DFT results

Compound, Space group, Case, Functional, Remark, Formation energy [eV]
NiCoSi4, Imma, "neutral Va_Ni (site 2 of 2), 24-atom cell, from the pure elements", PBEsol, doubtful: it includes the strain energy of another functional's geometry, 2.90